Simulation summary

| crystal | symmetry | system | theory | remark | result |
|---|---|---|---|---|---|
| NbRhAl2 | No. 65 | - | PET-OMat-S (machine-learned potential) | - | elastic constant C44 105.1 GPa; Poisson's ratio (Hill average) 0.286; longitudinal speed of sound in a polycrystal 6.271 km/s; transverse speed of sound in a polycrystal 3.434 km/s; elastic Debye temperature 459.9 K |
| Nb7S12 | No. 12 | two-dimensional structure, 1-layer slab | LDA | - | work function 6.24 eV |
| (010) TlHgCl3 surface | No. 62 | film 4.3 angstroms in thickness | r²SCAN | doubtful: it includes the strain energy of another functional's geometry | surface energy 0.14 J/m2 |
| (110) Zr4FeCu3 surface | No. 123 | film 6.8 angstroms in thickness | r²SCAN | - | magnetic moment 0.30 μB/atom |
| Ti3AuAl2 | Cmmm | (100) surface, 7.8 Å film | r²SCAN | - | surface energy 1.82 J/m2 |
| half-Heusler TiIrAs | - | - | r2SCAN-L | - | hole mass (harmonic mean over directions) 0.403 m_e |
| ScCrO3 | Pnma | (001) surface, 10.0 Å film | HISS | not the ground state; doubtful: it includes the strain energy of another functional's geometry | surface energy 1.98 J/m2 |
| D022 NbAl3 | I4/mmm | Sc substituting for Al (site 2 of 2), 1 in 27 | GAM | - | density of states within about 0.4 eV of the Fermi level 0.238 states/eV per atom |
| Mg3Nb2O8 | No. 12 | fluorine replacing oxygen (next to 1 Nb), on 1 of 16 sublattice sites | HSE06 | - | theoretical widest gap near the Fermi level 3.260 eV; theoretical gap between filled and empty levels 2.276 eV; net spin moment of the cell 1 μB |
| MoCu | No. 123 | - | r2SCAN+rVV10 | - | density of states within about 0.4 eV of the Fermi level 0.649 states/eV per atom |
| La3Pt2NiZnSn2 | Amm2 | (010) surface, 12.9 Å film | HSEsol | - | density of states within about 0.2 eV of the Fermi level 0.539 states/eV per atom |
| (10-11) Nb6Cr7 surface | No. 166 | film 8.3 angstroms in thickness | r²SCAN | - | surface energy 3.03 J/m2 |
| Ba2LaTi2O7 | No. 139 | neutral missing titanium atom, 24 atoms per supercell | LDA | - | density of states within about 0.4 eV of the Fermi level 0.516 states/eV per atom |
| SrBiCuS2Te | Cmcm | - | HSE06 | - | theoretical band gap 1.32 eV |
| SrLa2P | No. 8 | - | SCAN+rVV10 | - | density of states within about 0.4 eV of the Fermi level 1.232 states/eV per atom |
| CoAuSn4 | R-3m | (10-10) surface, 7.7 Å film | GGA-PBEsol | - | density of states within about 0.2 eV of the Fermi level 0.606 states/eV per atom |
| Zr3Mn3Ge2Si | - | (10-10) film, about 11 Å thick (on the ordered crystal's own axes), with Sn for the outermost Ge | HSE06 | doubtful | work function 3.87 eV |
| Sn2PtS5Se | - | neutral missing tin atom (next to 6 S) in a sheet, 27 atoms per supercell | EV93 | doubtful | ionization potential 4.98 eV |
| (100) Cu2ZnO3 surface | No. 59 | film 5.9 angstroms in thickness | WC | - | density of states within about 0.2 eV of the Fermi level 0.782 states/eV per atom |
| (10-10) Mg3RhPt2In3 surface | No. 189 | film 20.0 angstroms in thickness | GGA-PBEsol | - | work function 4.17 eV |
| MnAgIn2Te4 | No. 121 | rhenium replacing manganese, on 1 of 4 sublattice sites | GGA-PBEsol | - | substitution energy 2.65 eV |
| (010) TiAlNb2C4 surface | No. 12 | film 7.7 angstroms in thickness | r²SCAN | - | work function 4.20 eV |
| Ni2H | P-3m1 | (10-11) surface, 9.6 Å film | HSE12s | - | magnetic moment 0.62 μB/atom |
| In3GaPAs3 | P3m1 | Si substituting for As (next to 3 Ga and 1 In), 1 in 12 | r²SCAN | - | substitution energy 1.53 eV |
| (010) CsTlTeSe2 surface | No. 12 | film 8.1 angstroms in thickness | MS1 | doubtful: it includes the strain energy of another functional's geometry | surface energy 0.23 J/m2 |
| Co2Sn13 | No. 2 | lead replacing tin (site 1 of 7), on 1 of 26 sublattice sites | r²SCAN | - | substitution energy 0.17 eV |
| (100) InGa5N6 surface | No. 5 | film 4.9 angstroms in thickness | GGA-PBEsol | - | ionization potential 5.71 eV |
| (100) ScZrSi surface | No. 129 | film 12.0 angstroms in thickness | GGA-PBEsol | - | density of states within about 0.2 eV of the Fermi level 1.017 states/eV per atom |
| La2Sc2BiSb | No. 107 | - | r²SCAN | - | bulk modulus 63 GPa |
| Ca2BN2F | No. 62 | silicon replacing boron, on 1 of 8 sublattice sites | LDA | doubtful: it includes the strain energy of another functional's geometry | substitution energy 2.99 eV |
| Cs2UBr6 (cesium hexabromouranate(IV)) | No. 225 | - | GGA-PBEsol | - | volume 37.0 Å³/atom |
| TaNbVO6 | No. 8 | - | SevenNet-l3i5 (machine-learned potential) | - | volume 13.1 Å³/atom |